Computed values

CaLa₂RhO₆ (P2₁/c) | r2SCAN meta-GGA | EFG tensor eigenvalue Vzz for Ca -0.81 ×10²¹ V/m² | ηQ(Ca) 0.71 | abs(CQ) for Ca 0.801 MHz | frequency of the uppermost Ca NQR line 0.163 MHz | EFG tensor eigenvalue Vzz for La -12.0 ×10²¹ V/m² | ηQ(La) 0.26
Cs₂RbI₃ (P3̄m1) | r2SCAN+rVV10 | ΔHf -1.74 eV per atom
Y₅ZnSe₄ (I4/m) | r2SCAN meta-GGA | electronic DOS at the Fermi energy 0.30 per eV per atom
Ba₂LaF₇ (P2₁/c) | r2SCAN shifted to the HSE06 gap | direct-transition absorption onset at α = 1 × 10⁴ cm⁻¹ 8.92 eV | calculated absorption threshold measured from the band-gap energy 0.12 eV | direct-transition absorption onset at α = 10 × 10⁴ cm⁻¹ 9.19 eV | direct absorption coefficient at 589 nm 0.00 per μm | η_max of an ideal 0.5 μm thick solar cell (direct transitions only) 0.0 %
Ni₃TiSb₂(PO₄)₆ (R3) | r2SCAN+U | me* 2.10 mₑ
C10H8MnN6O4S2 (P-1) | r2SCAN+rVV10 | electron occupation of the 2p subshell per nitrogen atom 2.8 | centroid of the occupied N 2p PDOS (E_VBM = 0) -6.41 eV | electron occupation of the 1s subshell per hydrogen atom 0.6 | centroid of the occupied H 1s PDOS (E_VBM = 0) -7.78 eV | electron occupation of the 3p subshell per sulfur atom 4.3 | centroid of the occupied S 3p PDOS (E_VBM = 0) -2.58 eV
BaLaSi₂ (Cmcm) | r2SCAN meta-GGA | electron occupation of the 3p subshell per silicon atom 3.1 | band center ε_3p − EF of occupied Si states -2.66 eV
Rb2NaZrOF5 (I4mm) | r2SCAN meta-GGA | mean Bader atomic volume of rubidium 24.8 Å^3 | mean Bader atomic volume of sodium 8.0 Å^3 | mean Bader atomic volume of zirconium 10.1 Å^3 | mean Bader atomic volume of oxygen 17.9 Å^3 | mean Bader atomic volume of fluorine 15.9 Å^3
D023-ZrGa₃ | r2SCAN meta-GGA | ΔHf -0.52 eV per atom
Tl2Ba2CaCu2O8 (I4/mmm) | r2SCAN+U | Bader partial charge averaged over Tl sites 1.41 e | Bader partial charge averaged over Ba sites 1.56 e | Bader partial charge averaged over Ca sites 1.58 e | Bader partial charge averaged over Cu sites 1.05 e | Bader partial charge averaged over O sites -1.20 e
KLiPaSe₃ (P2₁/m) | r2SCAN+rVV10 | ΔHf -1.58 eV per atom
Zr2InGa2 (P4/mbm) | r2SCAN meta-GGA | abs(CQ) for In 56.1 MHz | frequency of the uppermost In NQR line 9.35 MHz | EFG tensor eigenvalue Vzz for Ga -6.01 ×10²¹ V/m² | ηQ(Ga) 0.63 | abs(CQ) for Ga 24.9 MHz | frequency of the uppermost Ga NQR line 13.2 MHz